Computed values

## Sr3Nb2O8 (R-3m)
an optimally tuned hybrid (PBE-based, with a spin-orbit correction) results
calculated optimally tuned hybrid-functional separation between the lowest direct gap and the fundamental gap: 0.04 eV

## chalcopyrite-type ZnSiP2
an optimally tuned hybrid (PBE-based, with a spin-orbit correction) results
calculated optimally tuned hybrid-functional separation between the lowest direct gap and the fundamental gap: 0.00 eV